DFT results

crystal, symmetry, case, theory, result
monoclinic Al5NAs3Sb, "Cm, no. 8", -, PET-OMat-S (machine-learned potential), softest optical mode frequency at q = 0 (negative if unstable) 37.94 cm^-1
tetragonal SnIn3Pt4, "I4/mmm, no. 139", -, optPBE-vdW, average volume per atom 19 Å3/atom
MnS, P42/mnm, on the lattice of CdS, GGA-PBEsol, magnetic moment 2.5 μB per atom
hexagonal GaRh3Ge2, "P6/mmm, no. 191", -, GGA-PBEsol, ΔH_f -0.5 eV/atom